With r²SCAN, we obtain for dissolved Co in RhAl (Pm-3m) (rich limits set by the pure elements or spontaneous vacancies, ignoring other compounds) (remark: this method missed its lab check; this route is in doubt) a Rh-rich equilibrium activation enthalpy of diffusion via V_Rh, with its most stable site as the zero of energy of 6.65 eV and an equilibrium Ea for Rh-vacancy-assisted diffusion from the ground-state site, Al-rich of 3.62 eV.
With RPBE on r²SCAN geometries, we obtain for dissolved Y in RhSi (Pnma) (rich limits set by the pure elements or spontaneous vacancies, ignoring other compounds) (remark: the same calculation in r2SCAN missed its lab check; may not be converged with the cell's size; this route is in doubt) a Rh-rich equilibrium activation enthalpy of diffusion via V_Rh, with its most stable site as the zero of energy of 5.74 eV and an equilibrium Ea for Rh-vacancy-assisted diffusion from the ground-state site, Si-rich of 1.96 eV.